Calculated properties

| formula | case | theory | remark | result |
|---|---|---|---|---|
| the reaction CH3CH2I* → CH2CH2I* + H* on Ru(0001) precovered with 2.9 tmm per nm² | 1.02 nm² cell, tmm: trimethylenemethane | harmonic transition-state theory on rev-vdW-DF2 | this method missed its lab check on clean surfaces' barriers; further bonds break past the saddle | 200 °C forward rate constant, log10(k/s⁻¹) 4.2; 300 °C forward rate constant, log10(k/s⁻¹) 5.5; 400 °C forward rate constant, log10(k/s⁻¹) 6.5; common logarithm of the reaction probability per surface collision from the gas phase at 300 °C, layer blocking not included -8.0 |
| RhCl(PF3)2* → RhCl(PF3)* + PF3* on CO-precovered Rh(211) (7.3 CO/nm²) | A = 1.78 nm² | harmonic transition-state theory on RPBE//rev-vdW-DF2 | it may split as it lands; may be too fast, as any rise to the separated fragments isn't counted | 200 °C forward rate constant, log10(k/s⁻¹) 10.0; 300 °C forward rate constant, log10(k/s⁻¹) 10.4; 400 °C forward rate constant, log10(k/s⁻¹) 10.7 |
| reaction Ir(acac)(CO)2* → Ir(acac)(CO)* + CO* on Ir(211) precovered with 6.6 CH3 per nm² | 1.82 nm² cell, acac: acetylacetonate | harmonic transition-state theory on optB88-vdW//rev-vdW-DF2 | the same calculation in rev-vdW-DF2 missed its lab check on clean surfaces' barriers; may be too fast, as any rise to the separated fragments isn't counted | 200 °C forward rate constant, log10(k/s⁻¹) 12.0; 300 °C forward rate constant, log10(k/s⁻¹) 12.1; 400 °C forward rate constant, log10(k/s⁻¹) 12.2; common logarithm of the reaction probability per surface collision from the gas phase at 300 °C, layer blocking not included 0.0 |
| Mo(C6H6)2(ads) → Mo(C6H6)(ads) + C6H6(ads) on Mo(111) | - | harmonic transition-state theory on optB88-vdW//rev-vdW-DF2 | the same calculation in rev-vdW-DF2 missed its lab check on barriers; the path may rise further; only an estimate, as no saddle converged | 200 °C forward rate constant, log10(k/s⁻¹) -2.6; 300 °C forward rate constant, log10(k/s⁻¹) 0.1; 400 °C forward rate constant, log10(k/s⁻¹) 2.0; 300 °C reverse rate constant per site at unit coverages, log10(k/s⁻¹) -35.9; log10 of the probability of reaction per surface impingement from the gas at 300 °C -4.2 |